Calculated properties

Substitutional In on the Ag site in Pt₂AgZn [Pmmm] (under +1% of biaxial strain in the (100) plane ({100} on the underlying tetragonal axes), 1 in 8) was studied in vdW-DF-C09, where its DOS near EF (about ±0.4 eV) equals 0.331 states/eV per atom.

Within DFT-LDA, Sr2HfTiO6 [I4/m] (remark: doubtful: it includes the strain energy of another functional's geometry) is found to have a formation enthalpy of -3.66 eV atom⁻¹.

Within DFT (PBE), Al substituting for Si (site 6 of 6) in Si6CGe5 [P3m1] (1 in 18) (remark: doubtful: it includes the strain energy of another functional's geometry) is found to have an energy of substitution of 0.44 eV.

Within PBE+D3(BJ), a (112̄0) surface slab of AgAl (about 9 Å thick) is found to have an electron work function of 4.06 eV.

Nb₂CN [P4/mmm] was studied in DFT (PBEsol) (remark: doubtful), where its DOS near EF (about ±0.4 eV) equals 0.450 states/eV per atom.

Within DFT (PBE), alpha-CdSO₄(100) [Pmn2₁] (9.8 Å film) is found to have an ionization potential (IP) of 7.45 eV.

A neutral W interstitial in W4S5Se3 [P3m1] (36-atom cell) was studied in HSE06 hybrid DFT, where its net magnetic moment of the simulation cell (spin only) equals 0.004 Bohr magnetons and its largest on-site spin moment equals 0.001 Bohr magnetons.

Substitutional Be on the Ga site (next to 1 As and 3 Sb) in Ga₃PAsSb [P3m1] (1 in 12) was studied in DFT-LDA, where its DOS near EF (about ±0.4 eV) equals 0.089 states/eV per atom.